According to Ziman's formula (on r²SCAN's electron-phonon coupling, with PBEsol's spin-orbit correction), HfTaN (P4/nmm) has a r2SCAN phonon-limited temperature coefficient of resistivity α at 300 K with any correction for spin-orbit coupling of 0.393 % per K. According to Ziman's formula (on r²SCAN's electron-phonon coupling, with PBEsol's spin-orbit correction), Sc5Bi4Te (I4/m) has a r2SCAN phonon-limited temperature coefficient of resistivity α at 300 K with any correction for spin-orbit coupling of 0.362 % per K. At the Ziman's formula (on r²SCAN's electron-phonon coupling, with PBEsol's spin-orbit correction) level, Sc$_{3}$GeTe$_{2}$ (Immm) (spin-orbit: if heavy) shows a r2SCAN phonon-limited temperature coefficient of resistivity α at 300 K with any correction for spin-orbit coupling of 0.366 % per K. At the Ziman's formula (on r²SCAN's electron-phonon coupling, with PBEsol's spin-orbit correction) level, ScHf2TiN4 (Cmmm) (spin-orbit: if heavy) shows a r2SCAN phonon-limited temperature coefficient of resistivity α at 300 K with any correction for spin-orbit coupling of 0.437 % per K. According to Ziman's formula (on r²SCAN's electron-phonon coupling, with PBEsol's spin-orbit correction), ReB2-type tungsten diboride (spin-orbit: if heavy) has a r2SCAN phonon-limited temperature coefficient of resistivity α at 300 K with any correction for spin-orbit coupling of 0.469 % per K. At the Ziman's formula (on r²SCAN's electron-phonon coupling, with PBEsol's spin-orbit correction) level, Pd$_{2}$Au$_{3}$ (C2/m) (spin-orbit: if heavy) shows a r2SCAN phonon-limited temperature coefficient of resistivity α at 300 K with any correction for spin-orbit coupling of 0.349 % per K. According to Ziman's formula (on r²SCAN's electron-phonon coupling, with PBEsol's spin-orbit correction), Pd$_{8}$Te (I4/mmm) has a r2SCAN phonon-limited temperature coefficient of resistivity α at 300 K with any correction for spin-orbit coupling of 0.347 % per K. At the Ziman's formula (on r²SCAN's electron-phonon coupling, with PBEsol's spin-orbit correction) level, Cs$_{2}$Au$_{5}$In$_{8}$ (P3m1) (spin-orbit: if heavy) shows a r2SCAN phonon-limited temperature coefficient of resistivity α at 300 K with any correction for spin-orbit coupling of 0.341 % per K. According to Ziman's formula (on r²SCAN's electron-phonon coupling, with PBEsol's spin-orbit correction), ScPt$_{2}$Zn (I4/mmm) (spin-orbit: if heavy) has a r2SCAN phonon-limited temperature coefficient of resistivity α at 300 K with any correction for spin-orbit coupling of 0.358 % per K. At the Ziman's formula (on r²SCAN's electron-phonon coupling, with PBEsol's spin-orbit correction) level, Hf3O2 (R-3c) (spin-orbit: if heavy) shows a r2SCAN phonon-limited temperature coefficient of resistivity α at 300 K with any correction for spin-orbit coupling of 0.380 % per K. At the Ziman's formula (on r²SCAN's electron-phonon coupling, with PBEsol's spin-orbit correction) level, TaRu$_{2}$ (Pnma) (spin-orbit: if heavy) shows a r2SCAN phonon-limited temperature coefficient of resistivity α at 300 K with any correction for spin-orbit coupling of 0.363 % per K. At the Ziman's formula (on r²SCAN's electron-phonon coupling, with PBEsol's spin-orbit correction) level, TaMn (Pm-3m) (spin-orbit: if heavy) shows a r2SCAN phonon-limited temperature coefficient of resistivity α at 300 K with any correction for spin-orbit coupling of 0.393 % per K.